[DFT-r2SCAN] Ti₂MoIr (Fm3̄m, #225) (remark: metallic, and in good metals electrons carry most of the heat): K/G = 2.41, longitudinal wave speed cL = 5.69 km/s, shear-wave speed cs = 2.94 km/s, mean acoustic wave velocity = 3.29 km/s, Debye temperature = 397 K, minimum lattice thermal conductivity κ_min = 1.1 W/m·K